First-principles data

r2SCAN gives Mn2FeCoNi2 in P3m1 a density of states N(E) averaged over approximately EF ± 0.2 eV of 0.658 states/eV per atom, a spin polarization P close to the Fermi level of -55.65 % and a largest atomic spin magnetic moment of 3.627 μB. GAM predicts that MnFe2PtPd2 in P2/m (remark: not the ground state) has a density of states N(E) averaged over approximately EF ± 0.2 eV of 0.685 states/eV per atom, a spin polarization P close to the Fermi level of -57.90 % and a largest atomic spin magnetic moment of 3.896 μB. WC gives ordered Mg0.5Zn0.5Pt3 in Fm-3m (-1.6% biaxial strain in the (111) plane) a density of states N(E) averaged over approximately EF ± 0.2 eV of 0.863 states/eV per atom. r²SCAN+SOC predicts that A15 Cr3Rh in Pm-3n has a density of states N(E) averaged over approximately EF ± 0.2 eV of 1.487 states/eV per atom.